compound & system & method & remark & log10 of the rate constant of the reaction from the adsorbed state in s⁻¹ (250 °C) \\
\hline
amorphous SiO2 with 4.1 OH per nm² & reaction [C2H3O2]* + Ta(NMe2)5 → NMe2* + [C2H3O2]Ta(NMe2)4 (Ta(NMe2)5 = pentakis(dimethylamido)tantalum) at a full inhibitor layer of acetic acid (bound by AcOH + OH* → C2H3O2* + H2O; 3.4 per nm²), 1.45 nm² cell, gas at 10 Pa & transition-state theory on HSE06-D3(BJ)//r2SCAN+rVV10 & not checked against measurements; from a constrained structure, not a true saddle; one patch of a glass that a learned potential made; the slab has a lower form; with estimated vibrations & -9.4 \\